First-principles data

Q: What does r2SCAN on HSE06 geometries give for the Mg–B complex (Mg_Si–B_Si) in β-silicon nitride (charge -2, spin 1/2, about Cs symmetry, nucleus: N with 3 Si at 1.72 to 1.76 Å, 2.87 Å from the atom with the most spin, mean of 2 alike)?
A: The e²Qq/h (¹⁴N) is -1.79 MHz and the Voronoi spin population of the atom is 0.054 electrons.

Q: What does r2SCAN+rVV10 give for the reaction OH(surface) + HCl(g) → Cl(surface) + H2O(g) on Cl-for-OH exchanged GaN(10-10) at 6.1 per nm², with one OH on each top Ga and one H on each top N before the exchange (A = 0.99 nm² per surface cell) (remark: not checked against measurements)?
A: The cumulative average reaction energy up to this coverage, starting from zero is -0.43 eV and the mean reaction energy between 4.1 nm⁻² and this coverage is -0.30 eV.

Q: What does CCSD(T)//ωB97X-D3(BJ) give for the gas-phase dissociative electron attachment e⁻ + AlMe2(NEt2) → AlMe2⁻ + NEt2 (remark: not checked against measurements)?
A: The thermochemical onset at 0 K is 3.14 eV.

Q: What does r2SCAN + one-dimensional multiphonon theory with HSE06 coupling give for a Ga vacancy defect in GaSb (gallium antimonide) (overall spin moment 1 μB when the defect charge is -2, 0 μB when it is -3) (remark: depends on the cell's size; other routes probably dominate; such values missed their lab check badly, and real capture can be far faster)?
A: The direct MPE electron capture cross section at room temperature (initial charge -2) is 1.2e-18 cm².

Task: estimate the PBEsol on HSE06 geometries result for Ca on Al's site next to Sc on Al's site in wurtzite AlN in P63mc (charge 0, spin 1/2, about C1 symmetry, nucleus: N with 4 Al at 1.85 to 1.90 Å, 2.78 Å from the atom with the most spin).
Answer: a_iso(¹⁴N) 2.30 MHz, nitrogen-14 anisotropic hyperfine parameter (A∥ − a)/2 4.13 MHz, e²Qq/h (¹⁴N) -0.14 MHz and Voronoi spin population of the atom 0.077 electrons

Q: What does r2SCAN ΔSCF on r2SCAN+rVV10 geometries give for a surface Ta atom (bonded to 5 N, and to Cl of the adsorbate; 0.6 Å below the adsorbate-free surface's top heavy atom; one of 3 alike) beside intact adsorbed SiCl4 on bare cubic TaN(100), distorted (coverage 0.65 per nm²) (remark: its lab check passed, but had no case like this; the thin slab distorts; the surface is metastable, as it has a lower form; partly dissociated, with a bond stretched by over 18%; the slab is probably too thin, so it may be 0.4 eV off; its calibration, in a metal, may not carry over; at best metastable, as a reacted form is lower)?
A: The Ta 4f7/2 core-level binding energy (CLBE, Fermi-level reference, aligned to one measured peak) is 23.90 eV.

Task: estimate the harmonic transition-state theory on rev-vdW-DF2 result for Si₂H₆(ads) → SiH₃SiH₂(ads) + H(ads) on Si-terminated CoSi₂(111), PF₃-precovered at 1.8 nm⁻² (lateral cell area: 1.12 nm²) (remark: this method missed its lab check on clean surfaces' barriers; an adsorbed state may be short-lived; the barrier may be far too high, as the top wasn't joined to the reactant; no saddle, as the path falls straight to the products).
Answer: log10 of the backward rate constant in site⁻¹ s⁻¹ at 300 °C and unit coverages 3.1

Task: estimate the r2SCAN ΔSCF on r2SCAN+rVV10 geometries result for a C atom (in C4H10NSi; bonded to 2 H and Si, and to 2 Ti of the surface) of reacted SiMe2(NMe2)2 (split into C4H10NSi (on Ti), 2 × H (on Ti) and C2H6N (on Ti)) on uncovered (0001) face of titanium (adsorbed at a surface density of 0.84 × 10¹⁴ per cm²) (remark: not checked against measurements; other products may be lower).
Answer: work-function-corrected C 1s BE shift (adsorbate-free surface Φ added) relative to C bonded to 3 H and Si in gas-phase Me2Si(NMe2)2 -1.37 eV, initial-state part of the C 1s shift (relative to C bonded to 3 H and Si in gaseous SiMe2(NMe2)2, after adding the adsorbate-free surface's work function) 2.22 eV and final-state (screening) part of the C 1s shift (relative to C bonded to 3 H and Si in gaseous SiMe2(NMe2)2, after adding the adsorbate-free surface's work function) -3.59 eV

Task: estimate the r2SCAN molecular dynamics result for the recoil ejection of Hf from the surface of initially bare amorphous HfO₂, with O replaced by 2 Br at 0.8 per nm² (kick along the outward normal to the Hf atom, which has 5 Hf-O and 1 Hf-Br bonds to the surface and lies 1.65 Å below the highest atom, 1.19 nm² cell at 0 K, one trajectory after a recoil of 19.2 eV, the departing fragment being the kicked atoms with any ligands that hung on them, less any that have broken away) (remark: a learned potential made the glass).
Answer: force opposing the fragment's departure at 109.49 fs 1.31 eV/Å, force opposing the fragment's departure at 145.04 fs -0.13 eV/Å, force opposing the fragment's departure at 184.38 fs -1.48 eV/Å, force opposing the fragment's departure at 212.8 fs 0.64 eV/Å, force opposing the fragment's departure at 244.82 fs -0.98 eV/Å and force opposing the fragment's departure at 286.74 fs 0.36 eV/Å

Task: estimate the PBEsol + non-self-consistent spin-orbit coupling on rescaled r2SCAN geometries result for a freestanding 0.44 nm (101) film of Al₃Zr (zirconium trialuminide) in I4/mmm (D0₂₃ structure, symmetric Al-terminated slab of 9 layers, cut 0.49 Å above the next Al atomic plane, T = 300 K, transport direction [1-1-1]) (remark: not checked against measurements; the relaxation wasn't fully converged; functionals differ widely on its moments).
Answer: ballistic conductance normalised to width 3.19 G₀/nm, area-specific ballistic conductance G_bal/A 0.565 ×10¹⁵ S/m², bulk-normalized ballistic conductance per area 1.80 and electrical conductivity normalized to the bulk value for the same constant relaxation time 0.787

Task: estimate the DFT-r2SCAN result for an O atom (bonded to 1 In and 2 Ga; 2.67 Å from the defect) at an O vacancy holding one H (charge -1; as H on metal; the missing O was bonded to 3 Ga; nearest metals Ga at 1.6 Å, Ga at 1.7 Å, Ga at 2.1 Å, Ga at 3.4 Å and Ga at 3.5 Å) in amorphous 1:4:1 indium-gallium-zinc oxide (remark: such values missed their lab check; a learned potential made the glass; metals trap two of the electrons, and in HSE06 such forms are almost never as stable as charge +1).
Answer: ¹⁷O QCC (C_Q) 4.71 MHz and electric field gradient asymmetry parameter 0.27

Task: estimate the DFT-r2SCAN result for a germanium vacancy close to the interface between SiO₂ and Si₀.₅Ge₀.₅(001) strained to the Si lattice constant (distance into Si₀.₅Ge₀.₅ from interface 2: 3.3 Å, first coordination shell of 2 Ge and 2 Si) (remark: one site in one model; one charge is only metastable; a nearby site is lower; a lower state of another sort isn't counted; includes a wider rearrangement of the stack; its rebonding leaves an atom further out short of a bond; not converged with the cell's size; the same calculation in HSE06 missed its lab check).
Answer: ε(-1/-2) − E_VBM, Si₀.₅Ge₀.₅ 1.09 eV